crystal; space group; system; functional; energy of substitution [eV]
tetragonal Nb5Te4; I4/m; Re on the Nb site (12-fold site), 1-in-25 replacement; r2SCAN; -0.02